{"compound": "ordered MoSSe0.5Te0.5", "space_group": "#156", "system": "uniaxial strain ∥ [0001]: +2%, transverse dimensions constant", "method": "PBE+D2", "E_strained − E_unstrained [meV atom⁻¹]": 1.456, "longitudinal stress in uniaxial tension (+) or compression (−) [GPa]": 1.057}
{"compound": "AlIn3Sc2N6", "space_group": "#38", "system": "uniaxial strain ∥ [010]: +3%, transverse dimensions constant", "method": "PET-MAD-S 1.6 (machine-learned potential)", "E_strained − E_unstrained [meV atom⁻¹]": 9.359, "longitudinal stress in uniaxial tension (+) or compression (−) [GPa]": 8.065}
{"compound": "hcp Co", "space_group": "#194", "system": "(0001)-plane biaxial strain: -4.5%, cell clamped out of plane", "method": "SevenNet-l3i5 (machine-learned potential)", "E_strained − E_unstrained [meV atom⁻¹]": 32.89, "average of the two in-plane principal stresses (tension taken as positive) [GPa]": -17.33}
{"compound": "ordered Mg0.5Zn0.5O", "space_group": "#164", "system": "-2.4% [11-20] uniaxial strain", "method": "rigid-ion Morse (force field)", "E_strained − E_unstrained [meV atom⁻¹]": 4.802, "longitudinal stress in uniaxial tension (+) or compression (−) [GPa]": -7.019}
{"compound": "SnNiAs2", "space_group": "#160", "system": "uniaxial strain ∥ [11-20]: +2%, transverse dimensions constant", "method": "PET-OMAD-S (machine-learned potential)", "E_strained − E_unstrained [meV atom⁻¹]": 2.890, "longitudinal stress in uniaxial tension (+) or compression (−) [GPa]": 2.040}
{"compound": "HfSeTe", "space_group": "#10", "system": "-2.4% [100] uniaxial strain", "method": "PBE+D3(BJ)", "E_strained − E_unstrained [meV atom⁻¹]": 2.242, "longitudinal stress in uniaxial tension (+) or compression (−) [GPa]": -1.177}
{"compound": "Nb2Cr2C3Si", "space_group": "#156", "system": "(0001)-plane biaxial strain: +1%, cell clamped out of plane", "method": "PET-OMat-S (machine-learned potential)", "E_strained − E_unstrained [meV atom⁻¹]": 3.187, "average of the two in-plane principal stresses (tension taken as positive) [GPa]": 4.427}
{"compound": "orthorhombic Ba2SiO4", "system": "+0.75% isotropic strain within the (010) plane", "method": "rigid-ion Morse (force field)", "E_strained − E_unstrained [meV atom⁻¹]": 0.768, "average of the two in-plane principal stresses (tension taken as positive) [GPa]": 0.983}
{"compound": "wurtzite Si0.5Ge0.5", "system": "-1.5% [11-20] uniaxial strain", "method": "PW91", "E_strained − E_unstrained [meV atom⁻¹]": 2.352, "longitudinal stress in uniaxial tension (+) or compression (−) [GPa]": -2.264}
{"compound": "ordered In0.5Ga0.25Al0.25As", "space_group": "#25", "system": "shear strain of +3.6% between the [100] and [001] directions", "method": "LDA", "E_strained − E_unstrained [meV atom⁻¹]": 4.466, "tangential stress [GPa]": 1.607}
{"compound": "Au5Ag2", "space_group": "R-3m", "system": "+1.5% biaxial strain in the (0001) plane, other dimensions held", "method": "EAM (force field)", "E_strained − E_unstrained [meV atom⁻¹]": 7.257, "average of the two in-plane principal stresses (tension taken as positive) [GPa]": 4.326}
{"compound": "V3HfO8", "space_group": "#47", "system": "+1.5% isotropic strain within the (001) plane", "method": "MACE-MPA-0 (machine-learned potential)", "E_strained − E_unstrained [meV atom⁻¹]": 7.447, "average of the two in-plane principal stresses (tension taken as positive) [GPa]": 7.024}
{"compound": "zinc-blende CdTe", "space_group": "F-43m", "system": "-1.2% uniaxial strain along [110]", "method": "bond-order (force field)", "E_strained − E_unstrained [meV atom⁻¹]": 0.674, "longitudinal stress in uniaxial tension (+) or compression (−) [GPa]": -0.523}
{"compound": "GeSiN2O", "space_group": "#4", "system": "+1.5% isotropic strain within the (100) plane", "method": "SevenNet-0 (machine-learned potential)", "E_strained − E_unstrained [meV atom⁻¹]": 3.852, "average of the two in-plane principal stresses (tension taken as positive) [GPa]": 3.088}
{"compound": "CuAl2-type In2Ag", "system": "-0.8% isotropic strain within the (001) plane", "method": "PET-OMAD-S (machine-learned potential)", "E_strained − E_unstrained [meV atom⁻¹]": 0.671, "average of the two in-plane principal stresses (tension taken as positive) [GPa]": -0.616}
{"compound": "ordered Sn0.5Ge0.5O2", "space_group": "#65", "system": "+1.6% [100] uniaxial strain", "method": "PBE", "E_strained − E_unstrained [meV atom⁻¹]": 2.485, "longitudinal stress in uniaxial tension (+) or compression (−) [GPa]": 4.753}
{"compound": "V3Al3N8", "space_group": "#166", "system": "-4.5% isotropic strain within the (0001) plane", "method": "PET-MAD-S 1.6+D3(BJ) (machine-learned potential)", "E_strained − E_unstrained [meV atom⁻¹]": 55.36, "average of the two in-plane principal stresses (tension taken as positive) [GPa]": -21.87}
{"compound": "SnCuAg2", "space_group": "#31", "system": "(001)-plane biaxial strain: -3.6%, cell clamped out of plane", "method": "PET-MAD-S 1.6 (machine-learned potential)", "E_strained − E_unstrained [meV atom⁻¹]": 31.35, "average of the two in-plane principal stresses (tension taken as positive) [GPa]": -8.951}
{"compound": "Pt3NiCu8", "space_group": "Pmmm", "system": "+1.5% uniaxial strain along [100]", "method": "MACE-MPA-0 (machine-learned potential)", "E_strained − E_unstrained [meV atom⁻¹]": 0.811, "longitudinal stress in uniaxial tension (+) or compression (−) [GPa]": 1.385}
{"compound": "Ag2PbO2", "space_group": "C2/c", "system": "-3% uniaxial strain along [100], other dimensions held", "method": "WC", "E_strained − E_unstrained [meV atom⁻¹]": 4.327, "longitudinal stress in uniaxial tension (+) or compression (−) [GPa]": -2.765}
{"compound": "Ga2InYO6", "space_group": "#146", "system": "+1% isotropic strain within the (10-10) plane", "method": "SevenNet-0 (machine-learned potential)", "E_strained − E_unstrained [meV atom⁻¹]": 1.623, "average of the two in-plane principal stresses (tension taken as positive) [GPa]": 2.171}
{"compound": "ZrBaO3", "space_group": "#140", "system": "-1.5% [001] uniaxial strain", "method": "SevenNet-0 (machine-learned potential)", "remark": "doubtful", "E_strained − E_unstrained [meV atom⁻¹]": 2.763, "longitudinal stress in uniaxial tension (+) or compression (−) [GPa]": -3.953}
{"compound": "ordered LiTa0.5Nb0.5O3", "space_group": "#146", "system": "+2% isotropic strain within the (0001) plane", "method": "CHGNet 0.3.0 (machine-learned potential)", "E_strained − E_unstrained [meV atom⁻¹]": 4.433, "average of the two in-plane principal stresses (tension taken as positive) [GPa]": 3.036}
{"compound": "RhTi", "space_group": "#123", "system": "+1.2% isotropic strain within the (001) plane", "method": "SevenNet-0 (machine-learned potential)", "E_strained − E_unstrained [meV atom⁻¹]": 0.452, "average of the two in-plane principal stresses (tension taken as positive) [GPa]": 0.387}
{"compound": "CrRe2", "space_group": "#164", "system": "-1.2% isotropic strain within the (10-10) plane", "method": "PET-MAD-S 1.6 (machine-learned potential)", "E_strained − E_unstrained [meV atom⁻¹]": 6.298, "average of the two in-plane principal stresses (tension taken as positive) [GPa]": -6.224}
{"compound": "Ti2ZrBa3O9", "space_group": "#99", "system": "+2% [100] uniaxial strain", "method": "PBEsol", "E_strained − E_unstrained [meV atom⁻¹]": 3.647, "longitudinal stress in uniaxial tension (+) or compression (−) [GPa]": 4.552}
{"compound": "ordered Si0.125Ge0.875", "space_group": "#25", "system": "-1% isotropic strain within the (100) plane", "method": "PBE", "E_strained − E_unstrained [meV atom⁻¹]": 1.903, "average of the two in-plane principal stresses (tension taken as positive) [GPa]": -1.433}
{"compound": "VTaC2", "space_group": "R-3m", "system": "+3% biaxial strain in the (10-10) plane, other dimensions held", "method": "PET-OMAD-S (machine-learned potential)", "E_strained − E_unstrained [meV atom⁻¹]": 36.15, "average of the two in-plane principal stresses (tension taken as positive) [GPa]": 18.39}
{"compound": "TiTaN2", "space_group": "P4/mmm", "system": "+2% biaxial strain in the (001) plane", "method": "AM05", "remark": "doubtful", "E_strained − E_unstrained [meV atom⁻¹]": 17.84}
{"compound": "Pb2MgS2Se", "space_group": "#44", "system": "(001)-plane biaxial strain: -4.5%, cell clamped out of plane", "method": "PBEsol", "E_strained − E_unstrained [meV atom⁻¹]": 47.78, "average of the two in-plane principal stresses (tension taken as positive) [GPa]": -7.761}
{"compound": "LiSbS2", "space_group": "#166", "system": "uniaxial strain ∥ [11-20]: +2%, transverse dimensions constant", "method": "PBEsol+D3", "E_strained − E_unstrained [meV atom⁻¹]": 2.635, "longitudinal stress in uniaxial tension (+) or compression (−) [GPa]": 2.082}
{"compound": "Si6C5Ge", "space_group": "#8", "system": "(001)-plane biaxial strain: +2.4%, cell clamped out of plane", "method": "PET-OMAD-S (machine-learned potential)", "E_strained − E_unstrained [meV atom⁻¹]": 17.90, "average of the two in-plane principal stresses (tension taken as positive) [GPa]": 9.709}